DFT results

At the r2SCAN+rVV10 level, a slab of Pca2_1 Hf0.5Zr0.5O2(111) in contact on both sides with the (111) surface of short-circuited platinum electrodes (6 cation planes thick, ordered alloy, fcc Pt strained to fit the film, abrupt single-domain model, polarization counted from cubic fluorite, with 1/2 O added and 1/2 H added for each outermost cation at its top interface, polarized toward the top interface, at the interface that the polarization points away from) (remark: not checked against measurements; an electrode reconstructed) shows a Zr(film)–Pt(electrode) contacts per unit interface area of 11.0 per nm², a shortest Zr(film)–Pt(electrode) distance of 3.14 angstrom and an average Zr–Pt contact length (Zr in the film, Pt in the electrode) of 3.44 angstrom.